Within HSE06, ordered TiBr1.5Cl2.5 in P1 (remark: doubtful: it includes the strain energy of another functional's geometry) is found to have an energy of mixing from TiCl4 and TiBr4 in the P2/c structure of 2.108 meV/atom.

TiBr3Cl in P2 was studied in HSE06 (remark: doubtful: it includes the strain energy of another functional's geometry), where its energy of mixing from TiCl4 and TiBr4 in the P2/c structure equals 2.491 meV/atom.